Task: estimate the rev-vdW-DF2 result for RuCl2(CO)3 adsorbed on Ru/Si-terminated CsCl-type RuSi(110) precovered with 16.5 Ru per nm² (0.97 nm² of surface per periodic cell) (remark: the program warned about an electronic state; an adsorbed state may be short-lived; it may split as it lands).
Answer: longest Ru-Cl bond length in the adsorbate 2.75 Å